At the rev-vdW-DF2//r2SCAN+rVV10 level, the removal of one surface atom as HfF4(g) on rearranged F-containing amorphous HfO2 after adsorption of 1.7 HF/nm² (cell area 1.20 nm²) (remark: not checked against measurements; a rebuilt layer, which a real surface needn't reach; an upper bound; one patch of a glass that a learned potential made) shows an energy of removal at the most favourable site found, using surface ligands where any are needed of 3.36 eV.